Crystal, Symmetry, Case, Method, Remark, Result
amorphous oxide with a metal composition of In:Ga:Zn = 2:1:2, -, "O atom (bonded to 1 Ga and 2 Zn; to 1 In, 1 Ga and 2 Zn without the defect; 3.36 Å from the defect) at an O vacancy with one H 2.1 Å away (charge -1; as H on metal; the missing O was bonded to 3 In and 1 Zn; the metals nearest to the vacant site are Zn at 1.7 Å, In at 1.7 Å, In at 2.1 Å, In at 2.6 Å and Zn at 3.6 Å)", DFT (r2SCAN), "such values missed their lab check; a learned potential made the glass; it may ionize in a larger cell; metals trap two of the electrons, and in HSE06 such forms are almost never as stable as charge +1; the sign means little, as η is near 1", NQCC C_Q for ¹⁷O 2.82 MHz; quadrupolar asymmetry parameter ηQ 0.91
amorphous oxide with a metal composition of In:Ga:Zn = 3:1:1, -, "O atom (bonded to 3 In and 1 Zn at 2.02 to 2.26 Å), sample 7, generated by quenching, no defect introduced", LAK on r2SCAN geometries, such values missed their lab check; a learned potential made the glass, NQCC C_Q for ¹⁷O 1.97 MHz
"aqueous HO2⁻ oxidation of Si-C in Si(OH)F2-CH3, a cluster model for low-k organosilicate glass", -, multistep oxidation in 1 M etchant with 3 extra explicit solvent waters, DLPNO-CCSD(T)/CBS//B3LYP-D4 plus ωB97M-V/SMD solvation, this method missed its lab check; the change with temperature is unreliable, base-10 logarithm of the per-bond Eyring rate in s⁻¹ at 80 °C and an etchant concentration of 1 mol L⁻¹ -1.6
H interstitial in an amorphous Sn-Zn mixed oxide (Sn:Zn = 1:2 by moles of metal), -, -, DD-PBE0, a learned potential made the glass; not checked against measurements, "standard deviation over sites of the lowest single-hop barrier for proton transfer to another O, charge +1 0.32 eV"
tetragonal P42/nmc Hf0.5Zr0.5O2 co-doped with Sc on 3.12% of cation sites and F on 1.56% of anion sites, -, "stress-free, Zr16Hf15ScO63F SQS supercell, one configuration", r2SCAN+rVV10, -, mean Born effective charge on Sc atoms 3.99 e; mean Born effective charge on Hf atoms 5.31 e; mean Born effective charge on Zr atoms 5.39 e; mean Born effective charge on O atoms -2.67 e; mean Born effective charge on F atoms -1.62 e
bare β-Ga2O3(010), -, "C atom (bonded to 2 C and O) of intact adsorbed hexafluoroacetylacetone (enol), coverage 0.73 per nm²", r2SCAN ΔSCF on r2SCAN+rVV10 geometries, "its lab check passed, but had no case like this; the surface is metastable, as it has a lower form; at best metastable, as a reacted form is lower; a bond of the surface opens", binding energy Eb of the carbon 1s level with respect to the vacuum level of the surface without adsorbates (calibrated to one measured line) 292.97 eV
monoclinic HfO2, P21/c, "La on Hf's site next to Ta on Hf's site, charge +1, spin 1/2, about C1 symmetry, nucleus: La with 7 O at 2.29 to 2.42 Å, part of the defect, 2.35 Å from the atom with the most spin", r2SCAN on HSE06 geometries, the isotropic part lacks core polarization, isotropic part of the ¹³⁹La hyperfine tensor 137 MHz; axial component T of the ¹³⁹La A-tensor (A∥ = a_iso + 2T) 43.3 MHz
BAs, F-43m, "C on As's site at the As core of the 30° Shockley partial, Burgers vector 1/6⟨112⟩, line along ⟨110⟩, glide plane (111), core structure: glide set, with its core atoms paired along the line, one defect per 13.5 Å of line", HSE06 on r2SCAN geometries, "the same calculation in r2SCAN missed its lab check in Si; includes the potential of a charged line, which depends on the cell", "segregation energy to the dislocation for charge state -1, sign chosen so that positive means attraction 0.89 eV"
"heavily cadmium-doped BP (F-43m, 1.3×10²¹ dopant atoms/cm³ on 3.12% of the boron sites)", -, "periodically doped with neutral impurities, r2SCAN cell parameters from before doping, excluding SOC", TASK on r2SCAN geometries, not checked against measurements; its carriers are neither clearly free nor bound, "dopant-induced shift of the lowest CBM sublevel 0.070 eV; spectral weight (split conduction band edge, lowest level) 82 %; dopant-induced shift of the second-lowest CBM sublevel 0.220 eV; spectral weight of the second-lowest level formed by splitting of the conduction band edge Ec 11 %"
aqueous cleavage of the Si-O bond of Si(OH)3-OB(OH)2 (a cluster model of borosilicate glass) by HF with H3PO4, -, "associative mechanism, 3 additional explicit waters, preformed etchant complex at 1 mol/L", ωB97M-V/C-PCM//B3LYP-D4, "this method missed its lab check; in ωB97M-V/SMD it lies below a neighboring minimum, so is no barrier from that side", "Gibbs energy ΔG of transition state 3 (hydrogen transfer step) with respect to infinitely separated reactants at 25 °C 10.9 kJ mol⁻¹; ΔG(TS4) vs. separated reactants (Si–O cleavage, 25 °C) 20.2 kJ mol⁻¹"
the reaction BF3* → BF2* + F* on Pt(111), -, -, rev-vdW-DF2, -, "transition-state F–B bond length for the bond being broken 4.06 angstrom; imaginary frequency of the transition state (magnitude, rigid slab) 59 cm-1; net QTAIM charge on the adsorbate in the transition state -0.40 e; zero-point vibrational energy correction to the forward reaction barrier -0.07 eV"
"initially clean cubic TaN(100) with 5.2 nm⁻² of N replaced, each by 3 Cl", -, "removal of one surface atom as Ta(g), A = 0.77 nm² per surface cell", RPBE//r2SCAN+rVV10, "not checked against measurements; a rebuilt layer, which a real surface needn't reach; an upper bound; r2SCAN+rVV10's magnetism here may be an artefact; the slab may be too thin; the starting surface has a lower form", "removal energy at the easiest site found, with any ligands taken from the surface 8.47 eV"
hexagonal gallium(III) nitride, -, "Be_i defect, charge +2, atom: Ga with 4 N at 1.87 to 2.03 Å and 1 Be at 2.26 Å, 2.3 Å from the defect", DFT (r2SCAN), -, ground-state Bader charge of Ga 1.58 e; change in Ga Bader charge relative to the perfect crystal -0.03 e
a-In-Ga-O (cation ratio In:Ga = 1:2), -, "O atom (bonded to 2 In and 1 Ga; 3.38 Å from the defect) at an O vacancy holding two H (charge +2; as one H on metal and a hydroxyl; the missing O was bonded to 2 In and 1 Ga; nearest metals Ga at 1.9 Å, In at 2.3 Å, In at 2.4 Å, In at 3.4 Å and Ga at 3.5 Å)", DFT (r2SCAN), such values missed their lab check; a learned potential made the glass; includes a lasting rearrangement of the glass, NQCC C_Q for ¹⁷O 6.45 MHz; quadrupolar asymmetry parameter ηQ 0.12
c-indium sesquioxide, -, "nearest-neighbor Zn_In–Zn_In pair, charge -1, spin 1/2, on the In site with 6 O at a mean 2.18 Å and the In site with 6 O at a mean 2.19 Å, about C1 symmetry, nucleus: In with 6 O at 2.14 to 2.25 Å, 2.25 Å from the atom with the most spin", hybrid DFT (HSE06), this charge is never the stable one, quadrupolar coupling constant CQ of ¹¹⁵In -60.0 MHz; electric field gradient asymmetry parameter 0.84; net unpaired spin inside the atomic Voronoi polyhedron -0.009 electrons; Ns↑ − Ns↓ in the atom's PAW sphere -0.007 electrons; p-orbital spin population in the atom's PAW sphere -0.007 electrons; atomic d spin population ρd (PAW sphere) 0.002 electrons
β-Si3N4(0001) slab terminated by 6.0 NH2 and 6.0 NH per square nanometer of surface, -, "C atom (in C2H7NSi; bonded to 3 H and N; one of 2 alike) of the adsorbed product of the step N-SiH(NMe2)2* + H → N-SiH(NMe2)* + HNMe2 (earlier: SiH(NMe2)3 binds at N-H and loses NMe2 as HNMe2), at a coverage of 0.67/nm²", HSE06 ΔSCF on r2SCAN+rVV10 geometries, "its lab check passed, but had no case like this; the product may have lower forms", binding energy Eb of the carbon 1s level with respect to the vacuum level of the surface without adsorbates (calibrated to one measured line) 290.08 eV
amorphous Ga-Zn oxide (Ga:Zn = 1:1), -, "Ga atom (neighbours O at 1.87, 1.88 and 1.90 Å; H at 1.54 Å; nearest metal Zn at 3.08 Å; 1.54 Å from the defect) at an O vacancy holding two H (charge 0; as two H on metals; the missing O was bonded to 2 Ga and 1 Zn; nearest metals Ga at 1.8 Å, Ga at 2.1 Å, Zn at 2.1 Å, Ga at 3.5 Å and Zn at 3.7 Å)", HSE06 on r2SCAN geometries, such values missed their lab check; a learned potential made the glass, C_Q(⁷¹Ga) 33.1 MHz; quadrupolar asymmetry parameter ηQ 0.85
"elementary step Al(N(CH3)2)3(ads) → Al(N(CH3)2)2(ads) + N(CH3)2(ads) on Br-precovered Al3Sc(111) (mixed Al–Sc termination, 7.9 Br nm⁻²)", -, lateral cell area: 2.03 nm², RPBE//rev-vdW-DF2, "the surface itself rearranges; the layer rearranges into a higher form than its reference, and a lower one may exist; only an estimate, as no saddle converged; it binds differently on the clean surface", "transition-state destabilization relative to the clean surface, both energies referenced to the gas (positive = less stable) 3.00 eV"
atomic Cl adsorbed on Ni-terminated δ-Ni2Si(100) (axes b < a < c) precovered with 11.5 H per nm², -, lateral cell area: 1.05 nm², rev-vdW-DF2, "the layer rearranges into a higher form than its reference, and a lower one may exist", net charge of the adsorbed species by Bader analysis -0.47 e; Δφ on adsorption 0.11 eV; largest harmonic frequency of the adsorbed species 211 cm-1
α-cristobalite SiO2(101) with 4.9 single silanols per nm², -, "band of the bend of OH bonded to Hf and Si (one mode per cell) at the reacting site after the step O-HfBr3* + H2O → O-HfBr2(OH)* + HBr (earlier: HfBr4 binds at O-H and loses Br as HBr), 1.6 nm² cell", rev-vdW-DF2, not checked against measurements; the product may have lower forms, IIR per cell (E ⊥ surface) 15 km/mol
"tetragonal SrTiO3(001) surface with TiO2 termination, bare to begin with, plus 14.9 adsorbed HF per nm²", -, A = 1.21 nm² per surface cell, RPBE//r2SCAN+rVV10, "a rebuilt layer, which a real surface needn't reach", "change in vacuum level on surface modification, aligned to the potential in the slab interior 0.30 eV"
gas-phase protolysis Ru(acac)2(CO)2 + HI → Ru(acac)I(CO)2 + Hacac, -, "Hacac: acetylacetone (enol), acac: acetylacetonate", transition-state theory with Eckart tunneling on ωB97M-V//ωB97X-D3(BJ) (ωB97X-V for some structures), this method missed its lab check on rates, "log10 per-collision reaction probability (HPL, 100 °C) -11.4; log10 per-collision reaction probability (HPL, 200 °C) -9.8; log10 per-collision reaction probability (HPL, 300 °C) -8.8; log10 per-collision reaction probability (HPL, 400 °C) -8.1"
first-order saddle point on the gas-phase ligand-exchange pathway from Co(CH2CHCH2)(CO)3 + SiCl4 to CoCl(CO)3 + SiCl3CH2CHCH2, -, "spin multiplicity 1, reaction step 1/2", ωB97X-D3(BJ), -, r_Si–C (bond formed during the reaction) 3.29 angstrom; Mayer bond index of the Si-C bond that the reaction creates 0.02
amorphous In-Ga oxide (In:Ga = 2:1), -, "In atom (bonded to 4 O; 3.99 Å from the defect) at an O vacancy (charge +2; the missing O was bonded to 3 In and 1 Ga; nearest metals In at 2.3 Å, Ga at 2.4 Å, In at 2.5 Å, In at 3.2 Å and Ga at 3.5 Å)", LAK on r2SCAN geometries, "such values missed their lab check, which had only other elements; a learned potential made the glass", QCC C_Q for In-115 -205 MHz
a-In-Ga-O (cation ratio In:Ga = 1:1), -, "O atom (neighbours Ga at 1.99 Å (which has 5 O), In at 2.15 Å (5 O), In at 2.18 Å (6 O), In at 2.45 Å (5 O); 2.8 Å from the defect) at an O vacancy (charge +2; the missing O was bonded to 3 In; nearest metals In at 2.7 Å, In at 2.7 Å, Ga at 2.8 Å, In at 2.9 Å and In at 3.2 Å), broadened by 1 eV, energy scale aligned to the experimental peak of ZnO", r2SCAN with half a core hole, such values missed their lab check; a learned potential made the glass, O K-edge XANES onset energy at σ = 0.25 Mb 531.42 eV; center of gravity of the O K-edge absorption from 528 to 548 eV 538.60 eV; energy position of peak 1 of 3 in the O K-edge X-ray absorption near-edge structure 534.5 eV; energy of the 2nd of 3 peaks in the O K-edge XANES 538.4 eV; energy position of peak 3 of 3 in the O K-edge absorption spectrum 541.1 eV
cyclo[CCCCHCHCH] adsorbed on Si-terminated tetragonal WSi2(112) precovered with 14.5 Si per nm², -, 1.24 nm² cell, rev-vdW-DF2, this method missed its lab check on clean surfaces; the surface itself rearranges; the layer rearranges into a lower form than its reference; the search may have missed a lower arrangement of the layer, ΔE_form (ref. CH4(g) and H2(g)) 6.50 eV; ΔE_ads relative to the clean surface (positive = weaker adsorption) -0.19 eV
gas-phase reaction HfMe(OMe)3 → Hf(OMe)3 + Me, -, -, a collision-limit estimate on CCSD(T)//PBE0-D3(BJ), not checked against measurements, "log10(k∞,max/s⁻¹) at 200 °C -16.4; log10(k∞,max/s⁻¹) at 300 °C -10.3; log10(k∞,max/s⁻¹) at 400 °C -5.9"
clean Ru(0001), -, "Si atom (in Cl3Si; bonded to 3 Cl, and to Ru of the surface) of the adsorbed product of the step SiCl4 → SiCl3* + Cl*, at a coverage of 0.99/nm²", RPBE ΔSCF on r2SCAN+rVV10 geometries, not checked against measurements; the product may have lower forms, XPS chemical shift of Si 2p3/2 vs. Si bonded to 4 Cl in SiCl4(g) (adsorbate-free surface work function added) -3.73 eV
reaction Co(EtCp)2* → Co(cyclo[C(CHCH3)CHCHCHCH])(EtCp)* + H* on Si-terminated CoSi2(111) precovered with 6.1 Co per nm², -, lateral cell area: 1.49 nm², rev-vdW-DF2, this method missed its lab check on clean surfaces' barriers; it binds differently on the clean surface, "transition-state destabilization relative to the clean surface, both energies referenced to the gas (positive = less stable) -1.14 eV"
the aqueous cleavage of the Si-O bond of Si(CH3)2-O in the ring Si(CH3)2O(SiH2O)3 (a cluster model of a low-k organosilicate) by HF with H3O⁺, -, "3 further explicit waters, etchant at 1 mol/L, its parts already together, direct path with no adduct", ωB97M-V/SMD//B3LYP-D4, this method missed its lab check, "gas-phase electronic contribution to the activation free energy at 25 °C 17.6 kJ mol⁻¹; contribution of implicit solvation to the free energy of activation at 25 °C 5.4 kJ mol⁻¹; zero-point energy contribution to the Gibbs free energy of activation at 25 °C 7.4 kJ mol⁻¹; thermal correction to ΔH‡ at 25 °C (ZPE not included) 0.3 kJ mol⁻¹; ΔG‡ − ΔH‡ at 25 °C (entropic term, −TΔS‡) 56.9 kJ mol⁻¹"
gaseous W(CO)5(thf), -, name: pentacarbonyl(tetrahydrofuran)tungsten, G0W0@ωB97X-D3(BJ)//ωB97X-D3(BJ), not checked against measurements, "ionisation energy of occupied level 7, counted from the highest, degenerate levels grouped 13.5 eV; ionisation energy of occupied level 8, counted from the highest, degenerate levels grouped 13.5 eV; ionisation energy of occupied level 9, counted from the highest, degenerate levels grouped 14.3 eV; ionisation energy of occupied level 10, counted from the highest, degenerate levels grouped 15.2 eV; ionisation energy of occupied level 11, counted from the highest, degenerate levels grouped 15.2 eV; ionisation energy of occupied level 12, counted from the highest, degenerate levels grouped 15.2 eV"
Cl diffusion within the Σ5 symmetric tilt grain boundary with (210) boundary plane and [001] tilt axis in fcc Ag, -, -, RPBE, the same calculation in r2SCAN missed its lab check, segregation energy referenced to the solute's lowest-energy site in bulk Ag (negative values favor segregation) -0.59 eV